Computed values

With DFT-HSE06, we obtain for Sc₃Pd₂Ni [P4/mmm, no. 123] a density of electronic states g(E) within roughly 0.2 eV on either side of the Fermi level of 0.489 states/eV per atom.
With SOGGA11, we obtain for Na₃ClF₂ [P-3m1, no. 164] a formation energy per atom of -2.21 eV/atom.
Calculations on AlNbO₄ [I4₁md, no. 109] (+0.75% shear deformation between [001] and [100]) with DFT-r2SCAN yield a calculated min. direct gap of 2.598 eV.
Calculations on PdNiTe₄ [P2/m, no. 10] with r2SCAN+D3(BJ) yield a lattice parameter a of 5.190 angstrom, a b-axis length of 3.943 angstrom, a c-axis lattice parameter of 6.868 angstrom, a crystal density of 7.982 g cm⁻³, an average nearest-neighbor distance of 2.605 angstrom and an avg. distance from Pd to its 6 NNs of 2.696 angstrom.
Calculations on CaFe2Al3 [P4/mmm] (+3.38% shear strain between [110] and [001]) with DFT-HSE06 (remark: without LO-TO splitting) yield a highest Γ-point phonon frequency of 349 1/cm.
Calculations on MoCo [P4/mmm, no. 123] with SOGGA yield an atomic volume of 12.4 Å3/atom.
With r2SCAN-L, we obtain for Ru₂IrAg [Pmmm, no. 47] a density of electronic states g(E) within roughly 0.2 eV on either side of the Fermi level of 1.211 states/eV per atom and a Fermi velocity averaged over the Fermi surface of 3.298 10⁵ m/s.
With SCAN+rVV10, we obtain for Ir3SnPb2 [R32] a density of electronic states g(E) within roughly 0.4 eV on either side of the Fermi level of 0.550 states/eV per atom and an enthalpy of mixing ΔH_mix from the P63/mmc end members IrSn and IrPb of 3.460 meV atom⁻¹.
With WC, we obtain for ScAlPAs [P3m1, no. 156] an atomic volume of 24.3 Å3/atom.
Calculations on InAl2N3 [Cmc21] with RPA@r2SCAN yield a formation energy per atom of -1.08 eV/atom.
With DFT-r2SCAN, we obtain for GaAl₂P₂As [Imm2, no. 44] a calculated energy gap of 1.79 eV.
Calculations on NaHfS2 [R-3m] with DFT-PBEsol yield a ρ × λ (directional average) of 17.72 10⁻¹⁶ Ω m², a ρλ figure of merit for basal-plane transport of 12.32 10⁻¹⁶ Ω m², a ρλ along the c-axis of 143.8 10⁻¹⁶ Ω m², a Poisson's ratio ν_H in the Hill approximation of 0.244, a polycrystalline longitudinal elastic wave velocity v_l of 4.565 km/s and an isotropic aggregate V_S of 2.657 km/s.